Computed values

LiWSbO6 (space group No. 146) by r²SCAN => volume 11.2 Å³ per atom
LaAl4Sb5 (space group No. 156) by r²SCAN => volume 31.0 Å³ per atom
NaSrCu2Sb2 (space group No. 164) by r²SCAN+rVV10 => volume 24.7 Å³ per atom
TaPt2 (space group No. 63) by r²SCAN => bulk modulus 265 GPa
ordered FeGe0.25Si0.75 (space group No. 229) by GGA-PBEsol => volume 10.6 Å³ per atom
BiCu7O12 (space group Im-3) by r²SCAN+U => net magnetic moment 0.00 μB per atom
Zr4Mo4Ge3C5 (space group No. 164) by GGA-PBEsol => formation energy -0.54 eV per atom
Ge2SiO6 (space group P42/mnm) by r²SCAN => net magnetic moment 0.00 μB per atom
TaWReBe(210) surface (space group No. 216) by r²SCAN => surface energy 2.23 J/m²
PaFeBi (space group No. 216) by r²SCAN => largest atomic moment 1.31 μB, magnetisation 0.00 T
Hf4C3 (space group No. 12), spin-orbit: if heavy by Ziman's formula (on r²SCAN's electron-phonon coupling, with PBEsol's spin-orbit correction) => rise of the phonon-limited resistivity with temperature at 300 K in r2SCAN, with any correction for spin-orbit coupling 0.456 % per K
ScHfCu4(001) surface (space group No. 123) by GGA-PBEsol => surface energy 1.98 J/m²
Pt2SnSiSe2 (space group No. 4) by r²SCAN+rVV10 => density 10.02 g/cm³, energy above competing phases 40 meV/atom, cohesive energy 4.98 eV/atom
MnFe2O5 (space group Cmcm) by PBEsol+DMFT at 600 K with no U on the anions => photon energy at which an insulator's absorption reaches 5 per μm by DMFT 1.2 eV, absorption coefficient at 633 nm by DMFT 13.4 per μm, reflectance at 633 nm by DMFT 21 %, gap of the paramagnet in DMFT's optics 0.9 eV, solar absorptance of a 200 nm film by DMFT 72 %
Ag2GeS3 (space group No. 36) by r²SCAN => electronic permittivity by r2SCAN 7.19
Bi4Te (space group No. 8) by r²SCAN+rVV10 => volume 35.0 Å³ per atom
LiSr2Al(CN2)4 (space group No. 121) by r²SCANh => calculated band gap 4.38 eV
Bi(IO3)(SO4) (space group No. 14) by r²SCAN+rVV10 => density 5.74 g/cm³, energy above competing phases 31 meV/atom, cohesive energy 3.81 eV/atom
UO3 (space group Pm-3m) by r²SCAN with the gap of HSE06, with independent particles => film's extinction coefficient k at 248 nm 1.47, film's refractive index n at 248 nm 2.52
FeCo3AlSi (space group No. 156) by r²SCAN => density 7.22 g/cm³, energy above competing phases 11 meV/atom, cohesive energy 4.97 eV/atom, states at Fermi level 0.20 per eV per atom
Hf5O2N5 (space group C2/m) by r²SCAN => volume 11.6 Å³ per atom
Ta4WPd3Se (space group No. 129), gap: HSE06 by Meep, on r²SCAN => mask's difference in best focus between two pitches 8.8 nm, contrast of the mask's dense lines 92.5 %
Ba3Sn2O5S2 (space group No. 123) by r²SCAN+rVV10, averaged at 300 K => mean hole mass 0.96 mₑ
MgVS2(110) surface (space group No. 123) by r²SCAN+rVV10 => ionization potential 4.01 eV